Calculated properties

second intermediate in the aqueous cleavage of the Si-O bond of Si(OH)F2-OH by HF with H3O⁺, 3 further explicit waters, etchant at 1 mol/L, its parts already together, associative path; at this point: adduct by B3LYP-D4/C-PCM => Si-O distance (bond to the leaving group) 1.846 Å
post-reaction complex of the ligand exchange IrF₆ + SiCl₄ → IrClF₅ + SiCl₃F in the gas phase, quartet state by ωB97X-D3(BJ) => entropy at 298 K and 1 bar relative to the separated reactants -110.8 J/(mol K), F-Cl distance (additional bond between the two reactants) 4.04 Å, F-Cl Mayer bond order (additional bond between the two reactants) 0.15, total Hirshfeld charge on the first reactant's atoms -0.19 e, net spin population on the first reactant's atoms 2.68